Computed values

1. Zr6Ti12O [R-3m], neutral Ti vacancy (13-fold site), 38-atom cell, from the pure elements: PBEsol ΔE_f 2.1 eV
2. Y3Ir2Pd [C2/m], substitutional Ni impurity at the Pd site (Ni(Pd)), substituted fraction x = 1/4: TM (remark: doubtful: it includes the strain energy of another functional's geometry) substitutional energy 1.1 eV
3. NaCdAs [Pnma], (001) slab, 8.0 Å thick film: SG4 E_vac − E_CBM 2.8 eV
4. Cr2FeAl [F-43m], (110) slab, 4.0 Å thick film: WC (remark: doubtful) average DOS within approximately ±0.2 eV of the Fermi level 0.871 states/eV per atom, spin polarization near E_F -25.49 %, largest atomic spin magnetic moment 2.404 μB
5. Sc3HfPd4 [R-3m], (11-20) slab, 11.6 Å thick film: PBEsol surface formation energy 1.4 J/m^2
6. Ti5WRu6 [Immm], (001) slab, 12.9 Å thick film: PET-OMat-S (machine-learned potential) surface formation energy 2.3 J/m^2
7. CaRh2GeP [I4mm], (100) slab, 8.0 Å thick film: r2SCAN theoretical band gap 0.0 eV
8. CaRhSiN [P4/nmm], (100) surface, 7.7 Å film: r2SCAN surface formation energy 1.5 J/m^2
9. Cd2SeTe [Pmn21], (100) slab, 6.7 Å thick film: r²SCAN+rVV10 E_vac − E_CBM 3.9 eV
10. In2PBi [I-42d], (110) slab, 8.9 Å thick film: HISS+SOC ionization potential (IP) 4.9 eV
11. YbAl3B4O12 [R32], neutral B monovacancy (V(B)) (site 2 of 2), pure-element reservoirs, 40-atom supercell: r2SCAN ΔE_f 10.9 eV
12. SrMg11Ni [P-1], neutral Mg vacancy (next to 10 Mg), 26-atom cell: HSE06 average DOS within approximately ±0.4 eV of the Fermi level 0.441 states/eV per atom